Computed values

r²SCAN+rVV10 shifted to the HSE06 gap predicts that C8H5ClN2O2 [P21/c] has a lowest photon energy with direct absorption coefficient α_dir ≥ 1 μm⁻¹ of 3.02 eV, a calculated excess of the optical onset over the energy gap of 0.02 eV, a lowest photon energy with direct absorption coefficient α_dir ≥ 10 μm⁻¹ of 3.07 eV, a direct-transition absorption coefficient α(589 nm) of 0.00 per μm and an ideal solar cell efficiency for a 0.5 μm thick absorber with direct absorption only of 3.8 %. r²SCAN shifted to the HSE06 gap predicts that Al2N4Sr3 [Pnna] has a lowest photon energy with direct absorption coefficient α_dir ≥ 1 μm⁻¹ of 3.57 eV, a calculated excess of the optical onset over the energy gap of 0.56 eV, a lowest photon energy with direct absorption coefficient α_dir ≥ 10 μm⁻¹ of 4.10 eV, a direct-transition absorption coefficient α(589 nm) of 0.00 per μm and an ideal solar cell efficiency for a 0.5 μm thick absorber with direct absorption only of 1.1 %. r²SCAN+rVV10 shifted to the HSE06 gap gives KBeGaCl4 [P21/m] a lowest photon energy with direct absorption coefficient α_dir ≥ 1 μm⁻¹ of 5.48 eV, a calculated excess of the optical onset over the energy gap of 0.32 eV, a lowest photon energy with direct absorption coefficient α_dir ≥ 10 μm⁻¹ of 5.52 eV, a direct-transition absorption coefficient α(589 nm) of 0.00 per μm and an ideal solar cell efficiency for a 0.5 μm thick absorber with direct absorption only of 0.0 %. r²SCAN+U shifted to the HSE06 gap predicts that lithium chromium pyrophosphate [P21] has a lowest photon energy with direct absorption coefficient α_dir ≥ 1 μm⁻¹ of 4.89 eV, a calculated excess of the optical onset over the energy gap of 0.22 eV, a lowest photon energy with direct absorption coefficient α_dir ≥ 10 μm⁻¹ of 6.09 eV, a direct-transition absorption coefficient α(589 nm) of 0.00 per μm and an ideal solar cell efficiency for a 0.5 μm thick absorber with direct absorption only of 0.0 %. r²SCAN shifted to the HSE06 gap gives Cl6Li2Pa [P42/mnm] a lowest photon energy with direct absorption coefficient α_dir ≥ 1 μm⁻¹ of 3.47 eV, a calculated excess of the optical onset over the energy gap of 0.05 eV, a lowest photon energy with direct absorption coefficient α_dir ≥ 10 μm⁻¹ of 6.54 eV, a direct-transition absorption coefficient α(589 nm) of 0.00 per μm and an ideal solar cell efficiency for a 0.5 μm thick absorber with direct absorption only of 0.4 %. r²SCAN+rVV10 shifted to the HSE06 gap predicts that B2Br8NaRb [R-3] has a lowest photon energy with direct absorption coefficient α_dir ≥ 1 μm⁻¹ of 5.97 eV, a calculated excess of the optical onset over the energy gap of 0.05 eV, a lowest photon energy with direct absorption coefficient α_dir ≥ 10 μm⁻¹ of 6.27 eV, a direct-transition absorption coefficient α(589 nm) of 0.00 per μm and an ideal solar cell efficiency for a 0.5 μm thick absorber with direct absorption only of 0.0 %. r²SCAN+rVV10 shifted to the HSE06 gap predicts that NaAg2PuBr6 [R-3] has a lowest photon energy with direct absorption coefficient α_dir ≥ 1 μm⁻¹ of 4.01 eV, a calculated excess of the optical onset over the energy gap of 0.73 eV, a lowest photon energy with direct absorption coefficient α_dir ≥ 10 μm⁻¹ of 5.66 eV, a direct-transition absorption coefficient α(589 nm) of 0.00 per μm and an ideal solar cell efficiency for a 0.5 μm thick absorber with direct absorption only of 0.5 %. r²SCAN shifted to the HSE06 gap gives BBaF6Rb [P1] a lowest photon energy with direct absorption coefficient α_dir ≥ 1 μm⁻¹ of 8.69 eV, a calculated excess of the optical onset over the energy gap of 0.18 eV, a lowest photon energy with direct absorption coefficient α_dir ≥ 10 μm⁻¹ of 9.86 eV, a direct-transition absorption coefficient α(589 nm) of 0.00 per μm and an ideal solar cell efficiency for a 0.5 μm thick absorber with direct absorption only of 0.0 %. r²SCAN+U shifted to the HSE06 gap gives Cs2VF4 [I4/mmm] a lowest photon energy with direct absorption coefficient α_dir ≥ 1 μm⁻¹ of 4.38 eV, a calculated excess of the optical onset over the energy gap of 0.72 eV, a lowest photon energy with direct absorption coefficient α_dir ≥ 10 μm⁻¹ of 5.73 eV, a direct-transition absorption coefficient α(589 nm) of 0.00 per μm and an ideal solar cell efficiency for a 0.5 μm thick absorber with direct absorption only of 0.0 %. r²SCAN shifted to the HSE06 gap predicts that Mg2N4SiTi [Pmn21] has a lowest photon energy with direct absorption coefficient α_dir ≥ 1 μm⁻¹ of 4.55 eV, a calculated excess of the optical onset over the energy gap of 0.54 eV, a lowest photon energy with direct absorption coefficient α_dir ≥ 10 μm⁻¹ of 4.97 eV, a direct-transition absorption coefficient α(589 nm) of 0.00 per μm and an ideal solar cell efficiency for a 0.5 μm thick absorber with direct absorption only of 0.0 %. r²SCAN+rVV10 shifted to the HSE06 gap predicts that C5H11Cl2N3 [P21] has a lowest photon energy with direct absorption coefficient α_dir ≥ 1 μm⁻¹ of 5.72 eV, a calculated excess of the optical onset over the energy gap of 0.01 eV, a lowest photon energy with direct absorption coefficient α_dir ≥ 10 μm⁻¹ of 5.80 eV, a direct-transition absorption coefficient α(589 nm) of 0.00 per μm and an ideal solar cell efficiency for a 0.5 μm thick absorber with direct absorption only of 0.0 %. r²SCAN shifted to the HSE06 gap predicts that B-niobium pentoxide [C2/c] has a lowest photon energy with direct absorption coefficient α_dir ≥ 1 μm⁻¹ of 4.30 eV, a calculated excess of the optical onset over the energy gap of 0.23 eV, a lowest photon energy with direct absorption coefficient α_dir ≥ 10 μm⁻¹ of 4.53 eV, a direct-transition absorption coefficient α(589 nm) of 0.00 per μm and an ideal solar cell efficiency for a 0.5 μm thick absorber with direct absorption only of 0.0 %. r²SCAN shifted to the HSE06 gap predicts that Na2PS2Se [C2/m] has a lowest photon energy with direct absorption coefficient α_dir ≥ 1 μm⁻¹ of 4.07 eV, a calculated excess of the optical onset over the energy gap of 0.52 eV, a lowest photon energy with direct absorption coefficient α_dir ≥ 10 μm⁻¹ of 4.32 eV, a direct-transition absorption coefficient α(589 nm) of 0.00 per μm and an ideal solar cell efficiency for a 0.5 μm thick absorber with direct absorption only of 0.0 %. r²SCAN+rVV10 shifted to the HSE06 gap gives C15H15IN2O4 [Cc] a lowest photon energy with direct absorption coefficient α_dir ≥ 1 μm⁻¹ of 3.35 eV, a calculated excess of the optical onset over the energy gap of 0.03 eV, a lowest photon energy with direct absorption coefficient α_dir ≥ 10 μm⁻¹ of 3.35 eV, a direct-transition absorption coefficient α(589 nm) of 0.00 per μm and an ideal solar cell efficiency for a 0.5 μm thick absorber with direct absorption only of 2.0 %. r²SCAN shifted to the HSE06 gap gives Ba5Sb2O10 [Cmc21] a lowest photon energy with direct absorption coefficient α_dir ≥ 1 μm⁻¹ of 4.69 eV, a calculated excess of the optical onset over the energy gap of 0.33 eV, a lowest photon energy with direct absorption coefficient α_dir ≥ 10 μm⁻¹ of 5.47 eV, a direct-transition absorption coefficient α(589 nm) of 0.00 per μm and an ideal solar cell efficiency for a 0.5 μm thick absorber with direct absorption only of 0.0 %. r²SCAN shifted to the HSE06 gap gives AcO6PdTa [P-31c] a lowest photon energy with direct absorption coefficient α_dir ≥ 1 μm⁻¹ of 3.51 eV, a calculated excess of the optical onset over the energy gap of 0.03 eV, a lowest photon energy with direct absorption coefficient α_dir ≥ 10 μm⁻¹ of 3.80 eV, a direct-transition absorption coefficient α(589 nm) of 0.00 per μm and an ideal solar cell efficiency for a 0.5 μm thick absorber with direct absorption only of 1.2 %.